Calculated properties

HISS+SOC run on HfPd2Cu (I4/mmm), (100) surface, 9.8 Å film finished: computed electronic band gap = 0.00 eV
MS2 run on Li2CaMgBr6 (R3) finished: computed electronic band gap = 5.27 eV
DFT-r2SCAN run on (100) ScCoNiGe2 surface (I-4m2), 5.7 Å thick film finished: net spin moment = 0.07 μB per atom
DFT-HSE06 run on CsSrCl3 (P4/mbm) finished: V/N = 36.1 Å³/atom
DFT-r2SCAN run on Sr2GeTe4 (Ama2) finished: computed max. energy gap near EF = 0.890 eV, computed energy separation between the highest filled and lowest empty states = 0.890 eV
rMS-RPBEl run on PdCu2Au2 (C2/m) (remark: doubtful: it includes the strain energy of another functional's geometry) finished: formation energy per atom = -0.10 eV atom⁻¹
MS-B86bl run on Zr2NbIn, film, in (110) orientation,, ca. 12 Å thick, outermost indium exchanged for lead finished: vacuum work function = 4.14 eV
PET-OMat-S (machine-learned potential) run on Hf6AlAs2 (P-62m) finished: bulk elastic modulus = 128 GPa
PET-MAD-S 1.6 (machine-learned potential) run on Sr4Ca6PdIr3 (P1) finished: bulk elastic modulus = 32 GPa
DFT-r2SCAN run on (010) Au6Ag5Ge surface (C2/m), 13.0 Å thick film finished: ⟨dNN⟩ = 2.797 Å, film thickness (nucleus to nucleus) = 11.61 Å, minimum nearest-neighbour distance = 2.615 Å
r2SCAN+D3(BJ) run on MgRhCu2 (P4/mmm) finished: DOS within ~0.4 eV of EF = 0.489 states/eV per atom
DFT (LDA) run on ordered MoS0.5Te0.5Se (Pm) finished: DOS within ~0.4 eV of EF = 0.358 states/eV per atom
DFT-HSE06 run on (100) ordered Ga0.8Al0.2Sb surface (I-4), 19.4 Å thick film finished: computed electronic band gap = 1.19 eV; vs lab value: Ga0.8Al0.2Sb (alloy, F-43m): band gap = 0.94 eV (300 K, cast ingot, p-type 8.6e17 to 2.8e18 cm-3, optical)
DFT-r2SCAN run on V3Ir2 (Fmmm) finished: DOS within ~0.4 eV of EF = 0.858 states/eV per atom
DFT-r2SCAN run on (11-20) TiMoAlC surface (P6_3mc), 6.0 Å thick film finished: DOS within ~0.2 eV of EF = 0.582 states/eV per atom
DFT-HSE06 run on Zr5In3 (P63/mcm), neutral In-on-Zr antisite (8-fold site), 32-atom cell, Zr-rich (remark: doubtful: it includes the strain energy of another functional's geometry) finished: defect formation energy = 1.41 eV
rMS-RPBEl run on (100) ST12 Ge surface, hydrogen-terminated film, 5.9 Å thick finished: conduction band minimum below the vacuum level = 3.59 eV
DFT-HSE06 run on TiW6 (R-3m), neutral W(Ti), Ti-rich environment, 28 atoms per supercell (remark: doubtful: it includes the strain energy of another functional's geometry) finished: defect formation energy = 0.20 eV
DFT-PBEsol run on Mg14AlSn (P312), neutral V(Mg) (next to 2 Al and 10 Mg), periodic cell with 48 atoms finished: DOS within ~0.4 eV of EF = 0.449 states/eV per atom
DFT (LDA) run on La6Sb5Se (C2/m), K(La) (site 1 of 2), 1 in every 18 substituted (remark: doubtful: it includes the strain energy of another functional's geometry) finished: substitution energy E_sub = 2.38 eV
mBEEF run on VHf4TaC6 (P1), neutral Vac(C) (next to 4 Hf and 2 V), periodic cell with 36 atoms finished: DOS within ~0.4 eV of EF = 0.262 states/eV per atom
DFT-r2SCAN run on ZrTiSi (P31m), Ga(Si) (next to 6 Ti and 3 Zr), 1 in every 9 substituted finished: unit-cell edge length a = 7.057 Å, cell length c = 3.697 Å, mean distance between the dopant and its 9 nearest neighbours = 2.680 Å, relative change in mean atomic volume = 0.591 %
DFT-HSE06 run on MnPt14Pd (P4/mmm) finished: DOS within ~0.4 eV of EF = 0.677 states/eV per atom, degree of spin polarisation around EF = -34.06 %, largest single-site spin moment (m_max) = 4.342 Bohr magnetons
DFT-r2SCAN run on CaPd4Au8 (C2/m), neutral V(Au) (14-fold site), 26-atom simulation cell, with respect to the elemental phases finished: defect formation energy = 0.85 eV
r2SCAN+SOC run on BaSb2P (C2/m), neutral Sb(P), 32-atom simulation cell, with respect to the elemental phases (remark: doubtful: it includes the strain energy of another functional's geometry) finished: defect formation energy = 0.13 eV
MACE-MPA-0 (machine-learned potential) run on Pt2NiGe4 (R-3m) finished: lowest zone-center optical phonon frequency (negative if imaginary) = 50.12 1/cm
DFT-PBEsol run on C15 LaCo2 finished: V/N = 15.1 Å³/atom
r2SCAN+rVV10 run on MgY2GeO6 (R-3), neutral V(Mg), 40-atom simulation cell, with respect to the elemental phases finished: defect formation energy = 9.60 eV
DFT-r2SCAN run on Cd2OSe (I-42d) finished: V/N = 21.8 Å³/atom
rVV10 run on ordered Bi2Te0.5Se2.5 (Cm) finished: formation energy per atom = -0.34 eV atom⁻¹
WC run on MoCo4Pt (F-43m), neutral Mo(Pt), 24-atom simulation cell, with respect to the elemental phases (remark: doubtful: it includes the strain energy of another functional's geometry) finished: defect formation energy = 0.32 eV
SCAN+rVV10 run on Pd3Ni (P6_3/mmc) finished: largest single-site spin moment (m_max) = 1.100 Bohr magnetons